Calculated properties

crystal & symmetry & case & measured & functional & remark & result \\
\hline
V$_2$CGe & R3m, No. 160 & neutral C vacancy, supercell size: 28 atoms & - & DFT-r2SCAN & - & mean outward relaxation of the nearest neighbours around the defect 0.008 angstrom; maximum displacement of a host atom from its unrelaxed position 0.048 angstrom \\
InGaSe2 & Pmm2 & - & - & MACE-MPA-0+D3(BJ) (machine-learned potential) & - & volume per atom 27.5 Å3/atom \\
Ta$_5$Nb$_6$Pd & Immm, No. 71 & neutral Nb vacancy (next to 1 Pd and 7 Ta), supercell size: 24 atoms & - & DFT-PBEsol & doubtful: it relaxed to a cell whose proportions differ from the given one's by over 8% & electronic density of states near the Fermi level (within about 0.4 eV) 1.087 states/eV per atom \\
Hf$_8$FeCoZn$_2$ & I4/mmm, No. 139 & - & - & r²SCAN+rVV10 & - & magnetic moment 0.11 μB/atom \\
WPt$_3$ & Pmmn, No. 59 & (100)-oriented surface, 4.5-Å-thick slab & - & DFT-PBEsol & - & electronic density of states near the Fermi level (within about 0.2 eV) 0.833 states/eV per atom \\
BaCaAsF & - & (101) film, thickness ≈ 8 Å, indices referred to the ordered cell, Pb substituted for the outermost Ca & - & DFT-r2SCAN & - & electron affinity χ 2.57 eV \\
Y$_3$NiCu$_2$Al$_3$ & P31m, No. 157 & neutral Cu antisite on the Y site, supercell size: 27 atoms & - & v2-sregTM & - & electronic density of states near the Fermi level (within about 0.4 eV) 0.689 states/eV per atom \\
Pb2SeTe & Pmmn & - & - & DFT-r2SCAN & - & volume per atom 32.2 Å3/atom \\
In$_6$GaTe$_4$Se$_3$ & Cm, No. 8 & neutral Se antisite on the Te site (site 2 of 4), 42-atom supercell, referenced to the pure elements & - & BLYP & doubtful: it includes the strain energy of another functional's geometry & E$_f$ -0.56 eV \\
Nb2O5 & C2/m & Cr substituting for Nb, 1 in 8 & undoped Nb2O5 (phase not stated): band gap = 3.4 eV (approximate) & DD-RSH-CAM & - & calculated largest eigenvalue gap in the neighborhood of the Fermi level 4.535 eV; calculated occupied-unoccupied gap 4.535 eV; total magnetization of the cell 1 μ_B; largest atomic spin magnetic moment 1.343 μ_B \\
Y$_2$PdAs$_2$ & P6$_3$mc, No. 186 & - & - & DFT-r2SCAN & - & length of lattice vector a 4.255 angstrom; unit-cell parameter c 14.05 angstrom; crystallographic density D$_x$ 6.543 g/cc; mean distance to the closest neighbouring atom 2.753 angstrom; minimum interatomic distance 2.472 angstrom \\
Ti6Ni2N & C2/m & (100) surface, 5.0 Å film & - & DFT-HSE06 & doubtful: it includes the strain energy of another functional's geometry & surface formation energy 2.43 J/m² \\